Simulation summary

| Formula | Symmetry | Theory | Layer strain when freed [%] | Layer spacing in the crystal [Å] | Shortest contact between layers [Å] |
|---|---|---|---|---|---|
| rhombohedral La2N | R-3m, rhombohedral | r2SCAN+rVV10 | -1.9 | 6.54 | 4.29 |
| orthorhombic CeCmPo6 | Amm2, orthorhombic | r2SCAN+rVV10 | 0.0 | 13.33 | 4.46 |